We ran r2SCAN meta-GGA on Ca$_2$Fe$_2$Ge$_2$N(0 1 0) in #12 (film thickness 7.9 Å) and found that its surface energy is 1.61 J/m2.

We ran HSE06 hybrid DFT on ordered In$_{0.8}$Ga$_{0.2}$P$_{0.8}$As$_{0.2}$(1 0 0) in #44 (film thickness 6.2 Å) and found that its surface energy is 0.71 J/m2.